DFT results

hydroxylated bixbyite In2O3(111), with 3.4 bridging OH per nm², O atom (in CH4InO; bonded to H and In; accepting an H bond from O) of the adsorbed product of the step O-InMe2* + H2O → O-InMe(OH)* + CH4 (earlier: InMe3 binds at O-H and loses Me as CH4), coverage 0.56 per nm²; r2SCAN on r2SCAN+rVV10 geometries (remark: the product may have lower forms); ground-state Bader charge of O: -1.31 e; atoms-in-molecules (AIM) charge on O with the core vacancy present and its charge counted: -0.79 e; increase in the adsorbate's Bader electron population with the core hole (an overestimate of the charge transfer): 0.19
hydroxylated α-Al2O3(0001), with 15.3 bridging OH per nm², surface O atom (bonded to 2 Al, and to Sb of the adsorbate; accepting an H bond from O; level with the adsorbate-free surface's top heavy atom) beside the adsorbed product of the step O-H* + Sb(OEt)3 → O-Sb(OEt)2* + EtOH, coverage 0.73 per nm²; r2SCAN on r2SCAN+rVV10 geometries (remark: the product may have lower forms; less sure, as electrons probably drifted into a level that the hole pulls down); atoms-in-molecules (AIM) charge on O with the core vacancy present and its charge counted: -0.87 e
hydroxyl-covered wurtzite-type ZnO(0001) bearing 5.6 bridge-bonded OH groups per square nanometer, O atom (bonded to C; 4.7 Å above the adsorbate-free surface's top heavy atom) of intact adsorbed Mo(CO)6, coverage 0.92 per nm²; r2SCAN on r2SCAN+rVV10 geometries (remark: the slab has an unscreened polarization field; a bond of the surface opens); ground-state Bader charge of O: -1.16 e; atoms-in-molecules (AIM) charge on O with the core vacancy present and its charge counted: -0.70 e; increase in the adsorbate's Bader electron population with the core hole (an overestimate of the charge transfer): 0.17
HfSiO4 (space group I41/amd), Ti on Hf's site next to a vacancy of O, charge 0; r2SCAN meta-GGA (remark: the vacancy's electrons may be shared out unevenly); O Bader charge averaged over 2 atoms located 3.3 Å from the center of the defect: -1.47 e; Bader effective charge of an individual O atom at a distance of 3.4 Å from the defect center: -1.48 e; Bader effective charge of an individual Si atom at a distance of 3.5 Å from the defect center: 3.18 e; O Bader charge averaged over 2 atoms located 3.8 Å from the center of the defect: -1.49 e; Bader effective charge of an individual Si atom at a distance of 4.0 Å from the defect center: 3.18 e; Bader effective charge of an individual O atom at a distance of 4.8 Å from the defect center: -1.47 e
hydroxylated m-ZrO2(-111) at a bridging OH coverage of 4.5 nm⁻², surface O atom (bonded to H and 2 Zr; donating an H bond to O; 0.3 Å below the adsorbate-free surface's top heavy atom) beside intact adsorbed SiMe3(OEt), coverage 0.75 per nm²; r2SCAN on r2SCAN+rVV10 geometries (remark: a bond of the surface opens); ground-state Bader charge of O: -1.32 e; atoms-in-molecules (AIM) charge on O with the core vacancy present and its charge counted: -0.84 e
clean β-Ga2O3(010) surface, O atom (bonded to Mo) of intact adsorbed MoO2Cl2, coverage 0.73 per nm²; r2SCAN on r2SCAN+rVV10 geometries (remark: the surface is metastable, as it has a lower form; at best metastable, as a reacted form is lower); ground-state Bader charge of O: -0.72 e
hydroxylated m-HfO2(001) at a bridging OH coverage of 7.6 nm⁻², surface O atom (bonded to H and 2 Hf, and to Ta of the adsorbate; 0.1 Å above the adsorbate-free surface's top heavy atom) beside the adsorbed product of the step O-H* + Ta(NtBu)(NEt2)3 → O-Ta(NtBu)(NEt2)2* + HNEt2, coverage 0.95 per nm²; r2SCAN on r2SCAN+rVV10 geometries (remark: the product may have lower forms); ground-state Bader charge of O: -1.35 e; atoms-in-molecules (AIM) charge on O with the core vacancy present and its charge counted: -0.87 e
amorphous HfO2 and amorphous SiO2 between TiN(001) electrodes with 1.7 more O per nm², O atom (bonded to 3 Hf at 2.10 to 2.13 Å; 2.7 Å from the defect's centre; 4.3 Å into the amorphous HfO2 from the electrode's outer plane) at F on O's site (2.1 Å into the amorphous HfO2 from the electrode's outer plane) in a stack; r2SCAN meta-GGA (remark: one small model of the interface; the stack has a lower, rebuilt form); ground-state Bader charge of O: -1.34 e
a-HfO2 between two Ti3AlC(001) contacts, O atom (bonded to 4 Hf at 2.09 to 2.49 Å; 3.9 Å from the defect's centre; 4.2 Å into the amorphous HfO2 from the electrode's outer plane) at interstitial O (1.2 Å outside the electrode's outer plane) in a stack; r2SCAN meta-GGA (remark: one small model of the interface; includes a wider rearrangement of the stack; the stack's own moments are left out); ground-state Bader charge of O: -1.38 e; electron gain on the core-hole atom in bands within about 1 eV of the Fermi level: 0.00
hexagonal La2O3 (space group P-3m1), Y on La's site, charge 0, atom: O with 1 Y at 2.32 Å and 3 La at 2.35 Å, 2.3 Å from the defect; r2SCAN meta-GGA; ground-state Bader charge of O: -1.38 e; Δq_Bader(O) relative to the pristine bulk: -0.02 e
α-cristobalite SiO2(101) with 4.9 Q³ silanols/nm², O atom (in C5H15N2O3Sn; bonded to C and O) of the adsorbed product of the step O-SnMe(NMe2)2* + O3 → O-Sn(NMe2)2(OOOMe)* (earlier: SnMe(NMe2)3 binds at O-H and loses NMe2 as HNMe2), coverage 0.61 per nm²; r2SCAN on r2SCAN+rVV10 geometries (remark: the product may have lower forms); ground-state Bader charge of O: -0.60 e; atoms-in-molecules (AIM) charge on O with the core vacancy present and its charge counted: -0.35 e; increase in the adsorbate's Bader electron population with the core hole (an overestimate of the charge transfer): 0.10